Formula & Symmetry & Functional & Remark & Result \\
\hline
Hf$_3$Rh$_2$Ir & P$\bar{3}$m1 & r2SCAN & - & L* (CIELAB colour) 68; color coordinate a* 17; yellowness (b*) 8; C* (CIELAB color) 19 \\
Sc2NiPdC & P4/mmm & r2SCAN & - & elastic constant C$_{11}$ 247 GPa; elastic constant C$_{12}$ 57.5 GPa; elastic constant C$_{13}$ 82.1 GPa; elastic constant C$_{33}$ 345 GPa; elastic constant C$_{44}$ 45.6 GPa; elastic constant C$_{66}$ 61.9 GPa \\
Y$_3$MgAl$_8$ & R3m & r2SCAN & metallic, and in good metals electrons carry most of the heat & Pugh's ratio B/G 1.88; speed of sound (longitudinal) 6.24 km s⁻¹; speed of sound (transverse waves) 3.48 km s⁻¹; Debye-averaged speed of sound 3.88 km s⁻¹; Debye temperature θ$_D$ 427 K; glass limit of κ$_{lat}$ 1.0 W/(m K) \\
NbCuSi & Pnma & r2SCAN & - & Fermi-level density of states 0.11 per eV per atom \\